r2SCAN run on GaRh₇ (Fm3̄m), keeping the Co₇Ga lattice (remark: without LO-TO splitting) finished: maximum zone-center phonon frequency (no LO-TO splitting) = 414 cm-1
PET-OMat-S (machine-learned potential) run on SnCd₃ (Pm3̄m) (remark: without LO-TO splitting) finished: maximum zone-center phonon frequency (no LO-TO splitting) = 106 cm-1
PBEsol run on Mg9InGa2 (P4/mmm) (remark: without LO-TO splitting) finished: maximum zone-center phonon frequency (no LO-TO splitting) = 267 cm-1
HSE06 run on AgK₃Te (P6₃/m) (remark: without LO-TO splitting) finished: maximum zone-center phonon frequency (no LO-TO splitting) = 210 cm-1
PBEsol run on ordered CuIn₀.₅Ga₀.₅Se₀.₅Te₁.₅ (P1), under 6 GPa (remark: without LO-TO splitting) finished: maximum zone-center phonon frequency (no LO-TO splitting) = 252 cm-1
PBEsol run on CrWZr₄ (P4/mmm) (remark: without LO-TO splitting) finished: maximum zone-center phonon frequency (no LO-TO splitting) = 200 cm-1
PBEsol run on Rb2PdF5 (P4/mmm), +2.4% biaxial strain in the (100) plane, other dimensions held (remark: without LO-TO splitting) finished: maximum zone-center phonon frequency (no LO-TO splitting) = 537 cm-1
r2SCAN+rVV10 run on PtSn₂S₂Se₄ (P3m1) (remark: without LO-TO splitting) finished: maximum zone-center phonon frequency (no LO-TO splitting) = 325 cm-1
PBEsol run on Ag₄PdCa (F4̄3m), -0.5% isotropic strain within the (111) plane (remark: without LO-TO splitting) finished: maximum zone-center phonon frequency (no LO-TO splitting) = 273 cm-1
PBEsol run on MnBa₂O₃ (Immm), keeping the Sr₂MnO₃ lattice (remark: without LO-TO splitting) finished: maximum zone-center phonon frequency (no LO-TO splitting) = 591 cm-1
PBEsol run on AlCo₂Si₂ (P3̄m1), -0.75% isotropic strain within the (101̄0) plane (remark: without LO-TO splitting) finished: maximum zone-center phonon frequency (no LO-TO splitting) = 453 cm-1
PET-OMAD-S (machine-learned potential) run on Al₄Pt₂Ru (R3̄m), uniaxial [0001] strain of +1% (remark: without LO-TO splitting) finished: maximum zone-center phonon frequency (no LO-TO splitting) = 345 cm-1
PET-MAD-S 1.6 (machine-learned potential) run on PbZnTi₂ (P4/mmm), keeping the Ti₂ZnGa lattice (remark: without LO-TO splitting) finished: maximum zone-center phonon frequency (no LO-TO splitting) = 346 cm-1
HSE06 run on ordered ZrSi₁.₅Ge₀.₅C₂ (I4̄m2) (remark: without LO-TO splitting) finished: maximum zone-center phonon frequency (no LO-TO splitting) = 728 cm-1
r2SCAN run on Pb₃ZrSr₄O₁₂ (P1̄), +0.8% isotropic strain within the (010) plane (remark: without LO-TO splitting) finished: maximum zone-center phonon frequency (no LO-TO splitting) = 685 cm-1
HSE06 run on KS (P63/mmc) (remark: without LO-TO splitting) finished: maximum zone-center phonon frequency (no LO-TO splitting) = 474 cm-1